First-principles data

r²SCAN+rVV10 predicts that a free-standing (010) slab of polar orthorhombic (Pca21) Hf₀.₅Zr₀.₅O₂ with 6 cation layers (polar axis c, Hf and Zr in alternate planes, with 1 × (O added as a peroxide) on each face per 27 Å² cell) (remark: not checked against measurements) has an average bond length of 2-fold coordinated O at the surface with the lower vacuum level of 2.04 Å, an average Bader charge of O bonded to 2 cations at the surface with the lower vacuum level of -1.25 e, an average bond length of 3-fold coordinated O at the surface with the lower vacuum level of 2.11 Å, an average Bader charge of O bonded to 3 cations at the surface with the lower vacuum level of -1.32 e, an average bond length of 4-fold coordinated O at the surface with the lower vacuum level of 2.20 Å and an average Bader charge of O bonded to 4 cations at the surface with the lower vacuum level of -1.34 e.